Computed values

DD-RSH-CAM gives a Pt dopant on an Al site (PtAl) in ordered In0.5Al0.5P [P-4m2, No. 115] a shortest Pt–P bond length, q = +1 of 2.31 Å, a distance of the Pt atom from the lattice site, charge +1 of 0.25 Å, a shortest Pt–P bond length, q = 0 of 2.33 Å, a distance of the Pt atom from the lattice site, charge 0 of 0.21 Å, a shortest Pt–P bond length, q = -1 of 2.36 Å and a distance of the Pt atom from the lattice site, charge -1 of 0.01 Å.